Calculated properties

crystal	system	method	remark	reaction energy (electronic) [eV]	Gibbs reaction energy at 200 °C, all gases at 1 bar each [eV]	Gibbs reaction energy at 300 °C, all gases at 1 bar each [eV]	Gibbs reaction energy at 400 °C, all gases at 1 bar each [eV]
the reaction MoCl4(g) + CH3OH(g) → Mo(s) + CO(g) + 4 HCl(g)	-	r2SCAN+rVV10//rev-vdW-DF2	this method missed its lab check, putting depositions too far uphill	2.62	0.43	0.06	-0.31
reaction RhCp(CO)2(g) + 5 O2(g) → Rh(s) + 5 CO2(g) + 2 CO(g) + 5/2 H2(g)	-	r2SCAN+rVV10//rev-vdW-DF2	this method missed its lab check, putting depositions too far uphill	-18.52	-20.84	-21.24	-21.65
reaction Ru(tmm)(CO)3(g) + H2(g) → Ru(s) + 2 C2H4(g) + 3 CO(g)	tmm: trimethylenemethane	rev-vdW-DF2	this method missed its lab check, putting depositions too far uphill	2.69	0.31	-0.17	-0.64
the reaction MoO2Cl2(g) + 5 SiH2I2(g) → MoSi2(s) + SiCl2(g) + 2 SiO(g) + 5 H2(g) + 10 I(g)	-	r2SCAN+rVV10//rev-vdW-DF2	this method missed its lab check, putting depositions too far uphill	20.02	13.74	12.47	11.21